Simulation summary

compound  space group  functional  formation enthalpy [eV atom⁻¹]
HfV6Sn6  P6/mmm  r2SCAN  -0.2